Calculated properties

[GW (G₀W₀@PBE)] c-zirconium(IV) oxide, under 3 GPa: computed electronic band gap = 4.7 eV; vs measured: ZrO2 (cubic, Fm-3m) at ambient pressure: band gap = 5.7 eV
[LDA] Rb2Cr2O7 (space group C2/c), +1.5% uniaxial strain along [010]: computed electronic band gap = 2.7 eV
[PBE] Cs2CuF6 (space group Fm-3m), under uniaxial strain of -3% in the [111] direction: computed electronic band gap = 0.0 eV
[HSE06] ordered GeS0.5Se0.5, ultrathin sheet (remark: doubtful: the step to a band edge, which was taken from another method's bands, may not hold here): computed electronic band gap = 1.4 eV
[PBEsol] InAl2As3 (space group P3m1): computed electronic band gap = 0.6 eV
[PBE] ScAuGe (space group P4222): computed electronic band gap = 0.0 eV
[HSE06@PBE] K2ClBr (space group R-3m), +2.25% biaxial strain in the (0001) plane: computed electronic band gap = 5.8 eV
[TPSS] W3TiSi5 (space group Cm): computed electronic band gap = 0.0 eV